| Crystal | Case | Method | Remark | Result |
|---|---|---|---|---|
| polycrystalline θ-CuAl2 interconnect line with a 2 nm nonconducting liner | depth-to-width ratio 2, at 295 K, specularity p = 0, grain length equal to conductor width | PBEsol + a Boltzmann-Landauer line model | not checked against measurements; some of the line model's inputs missed their lab checks; the grain boundaries' resistance may not be converged | R/L (w_trench = 10 nm) 2510 Ω/μm; R/L (w_trench = 15 nm) 562 Ω/μm; R/L (w_trench = 20 nm) 222 Ω/μm; R/L (w_trench = 50 nm) 17.6 Ω/μm |
| polycrystalline fcc iridium wire with 0.5 nm of insulating liner | depth-to-width ratio 2, at 295 K, specularity p = 0, grain length equal to conductor width | PBEsol + spin-orbit coupling + a Boltzmann-Landauer line model | not checked against measurements; some of the line model's inputs missed their lab checks | R/L (w_trench = 8 nm) 1640 Ω/μm; R/L (w_trench = 10 nm) 848 Ω/μm; R/L (w_trench = 15 nm) 273 Ω/μm; R/L (w_trench = 20 nm) 128 Ω/μm; R/L (w_trench = 50 nm) 13.7 Ω/μm |